- HfSeS<sub>2</sub> in #11, temperature: 300: r2SCAN+rVV10 lattice thermal conductivity along c at 300 K by the Boltzmann equation in r2SCAN 1.59 W/(m K)